DFT results

With optB88-vdW, we obtain for the rubidium zinc phosphide RbZnP (#187) an electron effective mass of 0.12 m_e.
Calculations on Ag2HgSiSTe3 (Cm) with DFT-PBEsol yield a volume of 28 Å³/atom.
With DFT-HSE06, we obtain for a two-dimensional structure of titanium tin selenide TiSn₃Se₈ (in-plane uniaxial ε = +1.5%, ⊥ shortest lattice translation) an ionization potential of 6.3 eV.
Calculations on InCuSeS (#5) (P1 atomic arrangement with 50% mixed pairs) with DFT-r2SCAN yield a formation energy of -0.5 eV/atom.
With DFT-HSE06, we obtain for FePSe (#14) an electron effective mass of 2.47 m_e.
With DFT-PBEsol, we obtain for the Ag-Zn-In compound AgZnIn₂ (#166) (remark: doubtful) a mean Fermi velocity of 9.529 10⁵ m/s.
With rVV10, we obtain for SnNbS₂Se₂ (#12) a formation energy of -0.6 eV/atom.
Calculations on the calcium selenide Ca₄Se₃ (#166) with r²SCAN+D3(BJ) yield a lattice constant a of 4.130 Å, a lattice constant c of 40.55 Å, a density of 3.303 g/cm³ and a mean distance to the nearest neighbour of 2.939 Å.